Simulation summary

* cubic Ag (Fm-3m), O at an interstitial site (O_i): r2SCAN + defect scattering theory residual resistivity increase per at.% of defects, dilute limit 6.19 μΩ cm per at.%